* Nb2 Se6 Ta1 [C2/m], under biaxial strain of +3% in the (001) plane, other dimensions fixed: PBE+D3(BJ) average nearest-neighbor distance 2.588 Å, shortest Nb–neighbor distance in the first coordination shell 2.570 Å, distance from niobium to the furthest atom in its first coordination sphere 2.706 Å
* GeSc2Se2Te2, sheet: DFT (PBEsol) average nearest-neighbor distance 2.711 Å, vertical distance between the top and bottom atoms 10.47 Å, cell parameter a 3.908 Å, average Sc-site bond length (6 nearest neighbors) 2.835 Å
* Mo1 Se2, nanosheet, uniaxially strained in-plane by +2%, normal to a shortest lattice vector, remaining dimensions unchanged: DFT (PBEsol) average nearest-neighbor distance 2.518 Å, vertical distance between the top and bottom atoms 3.305 Å, shortest Mo–neighbor distance in the first coordination shell 2.518 Å, distance from molybdenum to the furthest atom in its first coordination sphere 2.530 Å
* Co2 Fe2 Ni1 Pt1 [Amm2], under biaxial strain of +2.4% in the (010) plane, other dimensions fixed: DFT (PBEsol) average nearest-neighbor distance 2.555 Å, shortest Fe–neighbor distance in the first coordination shell 2.547 Å, distance from iron to the furthest atom in its first coordination sphere 2.603 Å
* O9 Pb3 Ti1 Zr2 [Amm2], under biaxial strain of -1.5% in the (001) plane, other dimensions fixed: DFT (PBE) average nearest-neighbor distance 2.058 Å, shortest Zr–neighbor distance in the first coordination shell 1.988 Å, distance from zirconium to the furthest atom in its first coordination sphere 2.258 Å
* C1 Hf1 N4 Ti4 [Imm2], in the HfZr₄CN₄ lattice: DFT (PBEsol) average nearest-neighbor distance 2.231 Å, average Ti-site bond length (6 nearest neighbors) 2.287 Å
* Fe2 Ni8 Pd1 Pt1 [P2/m], under biaxial strain of +3% in the (001) plane, other dimensions fixed: DFT (PBE) average nearest-neighbor distance 2.543 Å, shortest Ni–neighbor distance in the first coordination shell 2.523 Å, distance from nickel to the furthest atom in its first coordination sphere 2.774 Å
* ordered Sn₀.₆Ge₀.₂Si₀.₂ [R3m], under biaxial strain of -3% in the (0001) plane, other dimensions fixed: DFT (PBE) average nearest-neighbor distance 2.590 Å, shortest Sn–neighbor distance in the first coordination shell 2.603 Å, distance from tin to the furthest atom in its first coordination sphere 2.847 Å
* O1 Sn1 [P4/nmm], in the PbO lattice: r2SCAN+rVV10 average nearest-neighbor distance 2.278 Å, average Sn-site bond length (4 nearest neighbors) 2.278 Å
* ordered Sn₀.₁Ge₀.₆Si₀.₃ [Cm], +2.4% strain along the [100] axis, no transverse cell relaxation: DFT (PBEsol) average nearest-neighbor distance 2.446 Å, shortest Ge–neighbor distance in the first coordination shell 2.420 Å, distance from germanium to the furthest atom in its first coordination sphere 2.659 Å
* S1 Se1 Ta1 [R3m]: r2SCAN+D3(BJ) average nearest-neighbor distance 2.507 Å, average Ta-site bond length (6 nearest neighbors) 2.529 Å
* Ag1 Y1 [Cmcm], in the CaAg lattice: r2SCAN meta-GGA average nearest-neighbor distance 3.049 Å, average Y-site bond length (7 nearest neighbors) 3.184 Å
* Janus MoSSe [P3m1], on the lattice of GeSSe: rev-vdW-DF2 average nearest-neighbor distance 2.509 Å, average Mo-site bond length (6 nearest neighbors) 2.534 Å
* delta-MoN [P6₃mc], under biaxial strain of +2.25% in the (0001) plane, other dimensions fixed: DFT-LDA average nearest-neighbor distance 2.139 Å, shortest N–neighbor distance in the first coordination shell 2.127 Å, distance from nitrogen to the furthest atom in its first coordination sphere 2.222 Å
* Cr2 Ga1 [I4/mmm], in the Cr₂Al lattice: r2SCAN meta-GGA average nearest-neighbor distance 2.438 Å, average Ga-site bond length (14 nearest neighbors) 2.715 Å
* Cd2 Mg1 O4 Zn1 [Pm], sheared by +3.6% between the [100] and [010] axes: r2SCAN meta-GGA average nearest-neighbor distance 2.025 Å, shortest Mg–neighbor distance in the first coordination shell 1.954 Å, distance from magnesium to the furthest atom in its first coordination sphere 1.991 Å
* Cs4 O6 Te1 W1 [P3], sheared by +4.5% between the [11̄00] and [112̄0] axes: DFT-LDA average nearest-neighbor distance 2.197 Å, shortest O–neighbor distance in the first coordination shell 1.776 Å, distance from oxygen to the furthest atom in its first coordination sphere 1.872 Å
* alpha2-Ti₃Al, sheared by +2.4% between the [0001] and [11̄00] axes: r2SCAN meta-GGA average nearest-neighbor distance 2.805 Å, shortest Ti–neighbor distance in the first coordination shell 2.804 Å, distance from titanium to the furthest atom in its first coordination sphere 2.944 Å
* In2AlN2As [Imm2], on the lattice of In2GaN2As: DFT (PBEsol) average nearest-neighbor distance 2.085 Å, average Al-site bond length (2 nearest neighbors) 1.902 Å
* Ta2SiGe [Pmmm], on the lattice of Hf2SiGe: DFT (PBE) average nearest-neighbor distance 2.731 Å, average Ta-site bond length (4 nearest neighbors) 2.731 Å
* Ta7Fe6 [R-3m], +1.6% biaxial strain in the (0001) plane, other dimensions held: DFT (PBEsol) average nearest-neighbor distance 2.561 Å, shortest Ta–neighbor distance in the first coordination shell 2.541 Å, distance from tantalum to the furthest atom in its first coordination sphere 3.160 Å
* DyZnTl [P63/mmc], on the lattice of LaZnTl: DFT (PBEsol) average nearest-neighbor distance 2.944 Å, average Dy-site bond length (12 nearest neighbors) 3.353 Å
* As1 Bi3 Se3 Te3 [R3m], in the Bi₃SbSe₃Te₃ lattice: PBE+D3(BJ) average nearest-neighbor distance 2.955 Å, average As-site bond length (6 nearest neighbors) 2.957 Å
* Al1 Ga1 In1 P3 [P3m1], in the InGaAlAs₃ lattice: DFT (PBEsol) average nearest-neighbor distance 2.474 Å, average P-site bond length (4 nearest neighbors) 2.518 Å
* ordered InAs₀.₅P₀.₅ [P3m1], under biaxial strain of +2% in the (0001) plane, other dimensions fixed: r2SCAN meta-GGA average nearest-neighbor distance 2.613 Å, shortest P–neighbor distance in the first coordination shell 2.587 Å, distance from phosphorus to the furthest atom in its first coordination sphere 2.622 Å
* ordered W₀.₅Mo₀.₅S₂, nanosheet, -0.75% equibiaxial in-plane strain: DFT (PBEsol) average nearest-neighbor distance 2.390 Å, vertical distance between the top and bottom atoms 3.144 Å, shortest Mo–neighbor distance in the first coordination shell 2.389 Å, distance from molybdenum to the furthest atom in its first coordination sphere 2.393 Å
* ordered W₀.₂₅Mo₀.₇₅S₂ [P6̄m2], under biaxial strain of +2% in the (0001) plane, other dimensions fixed: PBE+D3(BJ) average nearest-neighbor distance 2.416 Å, shortest S–neighbor distance in the first coordination shell 2.414 Å, distance from sulfur to the furthest atom in its first coordination sphere 2.421 Å
* Pt1 S2, nanosheet: DFT (PBE) average nearest-neighbor distance 2.403 Å, vertical distance between the top and bottom atoms 2.462 Å, cell parameter a 3.575 Å, average S-site bond length (3 nearest neighbors) 2.403 Å
* S5 Sn2 Te3 W2 [P3m1], under biaxial strain of +1% in the (0001) plane, other dimensions fixed: r2SCAN+D3(BJ) average nearest-neighbor distance 2.696 Å, shortest Te–neighbor distance in the first coordination shell 2.717 Å, distance from tellurium to the furthest atom in its first coordination sphere 3.874 Å
* Al2 Ga3 In1 N6 [Cm], sheared by +1.12% between the [100] and [010] axes: DFT (PBE) average nearest-neighbor distance 1.940 Å, shortest N–neighbor distance in the first coordination shell 1.869 Å, distance from nitrogen to the furthest atom in its first coordination sphere 2.176 Å
* Ca1 Cd2 O4 Zn1 [Pm], sheared by +3.6% between the [010] and [001] axes: DFT (PBE) average nearest-neighbor distance 2.114 Å, shortest O–neighbor distance in the first coordination shell 1.978 Å, distance from oxygen to the furthest atom in its first coordination sphere 2.307 Å
* MnFe2CoNi2 [P2/m], +1.6% uniaxial strain along [010], other dimensions held: DFT (PBE) average nearest-neighbor distance 2.470 Å, shortest Co–neighbor distance in the first coordination shell 2.495 Å, distance from cobalt to the furthest atom in its first coordination sphere 2.949 Å